First-principles data

Calculations on orthorhombic Cl<sub>5</sub>CsKNi (Imm2) with optPBE-vdW (remark: doubtful: the cell and its end members may not have kept one structure) yield an energy of mixing from K2NiCl5 and Cs2NiCl5 in the I4mm structure of 12.32 meV/atom.